{"compound": "CaLaAlO4", "space_group": "I4mm", "method": "HSEsol", "net magnetization [μB per atom]": 0.00}
{"compound": "LTT La2NiO4", "method": "r2SCAN", "calculated smallest direct gap [eV]": 2.07}
{"compound": "IrSiAs", "space_group": "Pmn21", "system": "(100) surface", "method": "r2SCAN", "surface energy γ [J/m^2]": 1.62}
{"compound": "Tl3InZr2O10", "space_group": "P21/m", "method": "r2SCAN", "volume [Å³/atom]": 13.6}
{"compound": "Na3C26(BH4)2", "space_group": "P3", "method": "r2SCAN+rVV10", "enthalpy of formation [eV atom⁻¹]": -0.12}
{"compound": "Na5WSbSe8", "space_group": "C2", "method": "r2SCAN", "volume [Å³/atom]": 28.7}
{"compound": "Ac3InN", "space_group": "Pm-3m", "method": "r2SCAN", "bulk modulus B [GPa]": 61}
{"compound": "Mn3Al2Si4", "space_group": "C2", "method": "r2SCAN", "density [g/cm³]": 5.17, "energy relative to competing phases [meV/atom]": 82, "E_coh [eV atom⁻¹]": 4.16}